Calculated properties

monoclinic CoNiAl₂ [P2₁/m, no. 11] was studied in r2SCAN, where its mean density of states in a window of roughly ±0.2 eV centred on EF equals 0.548 states/eV per atom.